DFT results

Task: estimate the r2SCAN+rVV10 result for an orthorhombic (Pca2_1) ZrO2(001) ferroelectric capacitor with Mo(110) electrodes at zero bias (8 cation planes thick, bcc Mo strained to fit the film, abrupt single-domain model, polarization counted from cubic fluorite, with 1/2 F added for each outermost cation at its top interface, polarized away from the top interface) (remark: not checked against measurements).
Answer: zero-field OOP polarization of the mid-film geometry (ref. cubic fluorite) 52.8 μC cm⁻², dielectric displacement at the film centre 52.7 μC cm⁻², out-of-plane lattice strain in the center of the film relative to bulk under the same in-plane strain -0.1 % and bulk value of the average out-of-plane cation–anion polar shift 0.29 Å

Q: What does r2SCAN+rVV10 give for an orthorhombic (Pca2_1) ZrO2(001) ferroelectric capacitor with W(110) electrodes at zero bias (8 cation planes thick, bcc W strained to fit the film, abrupt single-domain model, polarization counted from cubic fluorite, with 1/2 H added for each outermost cation at its top interface, polarized toward the top interface) (remark: not checked against measurements)?
A: The zero-field OOP polarization of the mid-film geometry (ref. cubic fluorite) is 55.3 μC cm⁻², the dielectric displacement at the film centre is 55.7 μC cm⁻², the out-of-plane lattice strain in the center of the film relative to bulk under the same in-plane strain is -0.2 % and the bulk value of the average out-of-plane cation–anion polar shift is 0.29 Å.